DFT results

crystal; system; method; remark; result
amorphous Si3N4 with 4.3 NH2 and 4.3 NH per nm²; "reaction N-H* + Ru(EtCp)2 → N-Ru(EtCp)* + EtCpH (Ru(EtCp)2 = bis(ethylcyclopentadienyl)ruthenium) at a full inhibitor layer of methanesulfonic acid (bound by MeSO3H + NH2* → CH3SO3* + NH3; 3.4 per nm²), 1.16 nm² cell, gas at 10 Pa"; transition-state theory on HSE06-D3(BJ)//r2SCAN+rVV10; "not checked against measurements; a higher saddle may lie on the way; its edge-sharing tetrahedra may be unusually reactive; one patch of a glass that a learned potential made; the slab has a lower form; with estimated vibrations"; "Arrhenius activation energy E_a with the adsorbed state as initial state, T = 250 °C 4.43 eV; log10(k/s⁻¹) from the adsorbed state at 250 °C -29.7; base-10 logarithm of the reverse rate coefficient in s⁻¹ at 250 °C 5.0; log10 of the reaction probability at 250 °C -41.0"
amorphous HfO2 with 6.7 OH/nm²; "reaction O-H* + Hf(NEtMe)4 → O-Hf(NEtMe)3* + HNEtMe (Hf(NEtMe)4 = tetrakis(ethylmethylamido)hafnium) at a full inhibitor layer of butanethiol (bound by BuSH + OH* → C4H9S* + H2O; 3.3 per nm²), less one molecule per cell,, 1.19 nm² slab cell, gas phase at 10 Pa"; transition-state theory on ωB97M-V//r2SCAN+rVV10; "not checked against measurements; one patch of a glass that a learned potential made; with estimated vibrations"; "Arrhenius activation energy E_a with the adsorbed state as initial state, T = 250 °C 0.11 eV; log10(k/s⁻¹) from the adsorbed state at 250 °C 9.9; base-10 logarithm of the reverse rate coefficient in s⁻¹ at 250 °C 5.1; Arrhenius activation energy for desorption of the gaseous product at 250 °C 0.31 eV; log10 of the first-order rate constant for desorption of the gaseous product in s⁻¹ at 250 °C 11.9; log10 of the reaction probability at 250 °C 0.0"